## Ca3Fe4Sn13 (space group Pm-3n)
r²SCAN results
remark: the magnetic order is undecided
largest site-resolved magnetic moment: 2.41 μB
μ_0M_s: 0.05 T
Fermi-level spin polarization magnitude: 2 %
magnetic energy difference ΔE = E_other − EFM (lowest-energy other order): -15 meV per magnetic atom